Simulation summary

Cu2SiS3 in Imm2, no. 44 was studied in r2SCAN+rVV10, where its net spin moment equals 0.00 μ_B/atom. Within r2SCAN meta-GGA, Ba16LaAg8Sc7O32 in I4/mmm, no. 139 is found to have a net spin moment of 0.00 μ_B/atom. Within DFT (PBEsol), Mo3Co3N in Fd-3m, no. 227 (remark: the magnetic order is undecided) is found to have a net spin moment of 0.26 μ_B/atom. Within r2SCAN meta-GGA, PbSi7N10 in Pc, no. 7 is found to have a net spin moment of 0.00 μ_B/atom. KPd4Sn2 in I4/mcm, no. 140 was studied in r2SCAN meta-GGA, where its net spin moment equals 0.00 μ_B/atom. Within r2SCAN meta-GGA, Sc2Mg3Tl3 in Pmmm, no. 47 is found to have a net spin moment of 0.00 μ_B/atom. TiNbSbO6 in Cc, no. 9 was studied in HSE06 hybrid DFT, where its net spin moment equals 0.00 μ_B/atom. cubic CdTe was studied in rev-vdW-DF2, where its net spin moment equals 0.00 μ_B/atom.